rocksalt SnTe (Fm-3m, cubic), (100) surface plane | r2SCAN+rVV10 | valence band maximum below the vacuum level: 4.15 eV
BaGe2O5 (Cmce), (001) surface | DFT-r2SCAN | valence band maximum below the vacuum level: 5.02 eV
AlAs2LiZn (P-4m2, tetragonal), (112) surface plane | DFT-r2SCAN | valence band maximum below the vacuum level: 4.71 eV
As4BeCdSn2 (I-42m, tetragonal), (102) surface plane | r2SCAN+rVV10 | valence band maximum below the vacuum level: 5.21 eV
hexagonal Br3La (P6_3/m, hexagonal), (10-10) surface plane | r2SCAN+rVV10 | valence band maximum below the vacuum level: 7.37 eV
CuO6P2 (C2/c, monoclinic), (100) surface plane | r2SCAN+U+rVV10 | valence band maximum below the vacuum level: 8.10 eV
Nd6O7Se2 (P-3m1, trigonal), (01-16) surface plane | DFT-r2SCAN (remark: 4f levels left out) | valence band maximum below the vacuum level: 4.57 eV
Ba2FInSb2 (P2_12_12_1, orthorhombic), (012) surface plane | r2SCAN+rVV10 | valence band maximum below the vacuum level: 3.87 eV
CuS3V (C222_1, orthorhombic), (100) surface plane | DFT-r2SCAN | valence band maximum below the vacuum level: 6.48 eV
Ag3O4V (P-43n, cubic), (110) surface plane | DFT-r2SCAN | valence band maximum below the vacuum level: 5.61 eV
Bi3LuO6 (R-3, rhombohedral), (11-20) surface plane | DFT-r2SCAN | valence band maximum below the vacuum level: 4.73 eV
CuLiO2 (C2/m, monoclinic), (10-1) surface plane | r2SCAN+U+rVV10 | valence band maximum below the vacuum level: 6.51 eV
beta-GeS2, (001) surface plane | r2SCAN+rVV10 | valence band maximum below the vacuum level: 6.74 eV
As2S3 (P2_1/c, monoclinic), (010) surface plane | r2SCAN+rVV10 | valence band maximum below the vacuum level: 6.02 eV
HfO4Th (I4_1/a, tetragonal), (112) surface plane | DFT-r2SCAN | valence band maximum below the vacuum level: 6.20 eV
MoO3 (Cmcm), (011) surface | DFT-r2SCAN | valence band maximum below the vacuum level: 8.13 eV; vs experiment: MoO3 (Pnma): ionisation energy 9.5 eV